First-principles data

crystal	space group	case	method	remark	defect formation energy [eV]
trigonal ZrMo$_3$S$_6$Te$_2$	P3m1, no. 156	neutral antisite Mo on the Te sublattice (site 1 of 2), 36-atom cell, from the pure elements	PET-OMat-S (machine-learned potential)	doubtful: it includes the strain energy of another functional's geometry	3.48
tetragonal CaLa$_9$Y$_2$	P4/mmm, no. 123	neutral antisite Ca on the La sublattice (site 1 of 4), 24-atom cell, from the pure elements	DFT-HSE06	doubtful: it includes the strain energy of another functional's geometry	-0.02
triclinic TiMo$_3$S$_6$Te$_2$	P1, no. 1	neutral missing Mo atom (site 3 of 3), 24-atom cell, from the pure elements	HSE06+D3(BJ)	doubtful: it includes the strain energy of another functional's geometry	6.80
trigonal In$_4$N$_3$P	P3m1, no. 156	neutral missing P atom, 32-atom cell, from the pure elements	r2SCAN+SOC	doubtful: it includes the strain energy of another functional's geometry	0.46
orthorhombic ordered In$_{0.4}$Ga$_{0.6}$P$_{0.8}$As$_{0.2}$	Imm2, no. 44	neutral interstitial P, 30-atom cell, from the pure elements	DFT (LDA)	doubtful: it includes the strain energy of another functional's geometry	2.41
hexagonal Y$_5$Sb$_3$	P6$_3$/mcm, no. 193	neutral missing Y atom (8-fold site), 32-atom cell, Sb-rich	PET-OMAD-S (machine-learned potential)	-	-0.17
cubic Sc$_4$As$_3$Se	Pm$\bar{3}$m, no. 221	neutral O in an interstitial position, 32-atom cell, from the pure elements	DFT-PBEsol	-	-2.05
tetragonal BaFeRhAs$_2$	I$\bar{4}$m2, no. 119	neutral missing Fe atom, 25-atom cell, from the pure elements	DFT-r2SCAN	doubtful: a missing or small moment may come from starting with too little spin, or none	0.09
tetragonal ZrTa$_2$WC$_4$	I$\bar{4}$m2, no. 119	neutral missing W atom, 32-atom cell, from the pure elements	rSCAN	doubtful: it includes the strain energy of another functional's geometry	2.39
monoclinic BaPtAs$_2$O$_8$	C2/m, no. 12	neutral missing O atom (site 2 of 3), 36-atom cell, from the pure elements	DFT-PBEsol	-	1.91
BaCaZnSe3	Cmcm	neutral Ca vacancy, 36-atom cell, from the pure elements	r2SCAN+D3(BJ)	-	7.16
cubic ScCoCuSn	F$\bar{4}$3m, no. 216	neutral antisite Co on the Sc sublattice, 32-atom cell, from the pure elements	SevenNet-0 (machine-learned potential)	-	2.38